First-principles data

When NH2 adlayer on the Al-terminated NiAl (100) facet (A = 1.0 nm²) is calculated with r2SCAN+rVV10//rev-vdW-DF2 (remark: not checked against measurements; the surface itself rearranges; at best metastable in rev-vdW-DF2), the E_f per adsorbate at 13.1 nm⁻² (average, referenced to NH3(g) and H2(g)) is -0.97 eV.

We ran r2SCAN+rVV10//rev-vdW-DF2 on an adlayer of Cp on Al/Cu-terminated θ-CuAl2(101) (A = 1.88 nm²) (remark: not checked against measurements) and found that its E_f per adsorbate at 0.5 nm⁻² (average, referenced to CH4(g) and H2(g)) is 5.79 eV, its E_f per adsorbate at 1.1 nm⁻² (average, referenced to CH4(g) and H2(g)) is 5.81 eV, its E_f per adsorbate at 1.6 nm⁻² (average, referenced to CH4(g) and H2(g)) is 5.82 eV, its E_f per adsorbate at 2.1 nm⁻² (average, referenced to CH4(g) and H2(g)) is 5.84 eV, its E_f per adsorbate at 3.2 nm⁻² (average, referenced to CH4(g) and H2(g)) is 6.05 eV and its E_f per adsorbate at 4.3 nm⁻² (average, referenced to CH4(g) and H2(g)) is 6.20 eV.